Computed values

According to PBEsol+D3, InAlPSb in Pmm2 (P = 3 GPa) has a theoretical band gap of 0.43 eV. At the DFT-LDA level, Pt2SSe in P-4m2 shows a theoretical band gap of 0.19 eV.